hydrogen interstitial close to the amorphous HfO₂/amorphous In₃GaZn₂O₈ interface, on the a-In₃GaZn₂O₈ side, 3.6 Å from interface 2, bonds: 1 O at charge +1, 1 In at charge -1 by TASK (remark: one site in one model; one charge is only metastable; the glass itself may hold the carrier; the same calculation in HSE06 missed its lab check) → (+1/-1) charge transition level above the VBM of amorphous In₃GaZn₂O₈ 2.50 eV
complex of one indium vacancy and 2 hydrogen atoms near the a-Al₂O₃/a-In₃GaZn₂O₈ interface, depth in a-In₃GaZn₂O₈ = 2.3 Å, relative to interface 1 by HISS (remark: one site in one model; the same calculation in HSE06 missed its lab check) → (+2/+1) charge transition level above the VBM of amorphous In₃GaZn₂O₈ 1.32 eV, (+1/-1) charge transition level above the VBM of amorphous In₃GaZn₂O₈ 2.18 eV